| Crystal | Space group | Case | Method | On-site force constant of H (softest direction) [eV/Å²] | On-site force constant of H (intermediate direction) [eV/Å²] | On-site force constant of H (stiffest direction) [eV/Å²] |
|---|---|---|---|---|---|---|
| zinc-blende BP | F-43m | H on P's site, charge -1, 1 unpaired electron, H relaxed off the site | r²SCAN | 2.5 | 2.8 | 22.1 |